Calculated properties

| Crystal | Space group | Case | lab value | Functional | Remark | Calculated E_g [eV] |
|---|---|---|---|---|---|---|
| orthorhombic LaInS2 | #51 | - | - | HSE06 | - | 0.00 |
| rhombohedral K2ScInCl6 | #148 | - | - | r2SCAN+rVV10 | - | 2.84 |
| tetragonal Na2BrCl | #123 | m/n superlattice, m = 3, n = 3 | - | HSE06 | - | 5.62 |
| PbSWO6 | P3 | on the lattice of BaSWO6 | - | DD-r2SCANH | - | 5.16 |
| LiScAuGa | F-43m | on the lattice of LiScAuAl | - | r2SCAN | - | 0.53 |
| orthorhombic PbCdSe2 | #26 | - | - | r2SCAN0 | - | 2.72 |
| cubic MnRh2Ga | #225 | -1.5% [001] uniaxial strain | - | r2SCAN | - | 0.00 |
| tetragonal FeCo2Ga4 | #139 | - | - | PBEsol+DMFT | - | 0.00 |
| rhombohedral barium digermanide (BaGe2) | #166 | - | BaGe2 (orthorhombic, Pnma): band gap = 1.0 eV | HSEsol | - | 0.00 |
| rhombohedral SrVF6 | #166 | ε_biax = +1% in the (11-20) plane | - | r2SCAN | doubtful: the cells may differ in a second way, such as a distortion that only some of them made, so their differences needn't come from the stated change | 0.75 |
| orthorhombic SrSnO2 | #59 | - | - | LDA | - | 1.21 |
| vacancy-ordered double perovskite cesium hafnium bromide | - | starting from the Fm-3m structure | - | HSE06 | - | 4.39 |
| hexagonal W2P3 | #187 | - | - | WC | - | 0.00 |
| tetragonal CuGaSnTe4 | #82 | cell parameters taken from CuAlSnTe4 | - | HSE06 | - | 0.96 |
| tetragonal HfTaAg | #129 | - | - | WC | - | 0.00 |
| rhombohedral CuCNSe | #160 | - | - | GW (G0W0 from HSE06) | - | 3.37 |
| YScInN3 | Imm2 | - | - | mBEEF | - | 1.75 |
| tetragonal Pb2LaNbO6 | #87 | - | - | MN12-SX | - | 2.72 |
| MoW2Co | Ama2 | - | - | HSE06 | - | 0.00 |
| orthorhombic IrPt3 | #47 | - | - | WC | - | 0.00 |
| Nb2WMo | C2/m | - | - | PBEsol+DMFT | - | 0.00 |
| Ti2Mg | I4/mmm | - | - | HSE06 | - | 0.00 |
| tetragonal Ti2CuGe | #123 | ε_biax = +0.5% in the (001) plane | - | HSE06 | - | 0.00 |
| AgLi2LaP2 | P-3m1 | +3% uniaxial strain along [0001], other dimensions held | - | LDA | - | 0.16 |